GGA-PBEsol run on ordered InP0.2As0.8 (I-4), -2% biaxial strain in the (001) plane finished: lowest q = 0 optical phonon frequency ν_opt (minus sign if imaginary) = 57.97 cm-1
GGA-PBEsol run on ReC2 (P63/mmc), on the lattice of ReB2 finished: average nearest-neighbor distance = 1.966 Å, mean bond length between the C site and its 3 nearest neighbours = 1.830 Å
PET-MAD-S 1.6 (machine-learned potential) run on In5ScN6 (Cm) finished: V/N = 15 A^3/atom
HSE run on Sr2PbSnO6 (Fm-3m) finished: calculated band gap Eg = 1.1 eV
GGA-PBE run on ordered CoAuIn1.5Al1.5 (Pm) finished: formation energy per atom = -0.2 eV/atom
GGA-PBE run on LaTiO2Se (P4/mmm) finished: ρ = 5.967 g/cm^3, average nearest-neighbor distance = 2.295 Å, unit-cell edge length a = 4.062 Å, cell parameter along the c axis = 5.022 Å, mean bond length between the Se site and its 2 nearest neighbours = 2.511 Å
PET-OMat-S (machine-learned potential) run on MoAg (Cmmm), -1.6% biaxial strain in the (100) plane finished: total energy per atom referenced to zero strain = 0.752 meV atom⁻¹, avg. in-plane stress (+ = tension) = -0.056 GPa
MACE-MPA-0 (machine-learned potential) run on Bi2RuFeO6 (R3), +1.2% uniaxial strain along [0001] finished: total energy per atom referenced to zero strain = 0.479 meV atom⁻¹, longitudinal stress in uniaxial tension (+) or compression (−) = 1.015 GPa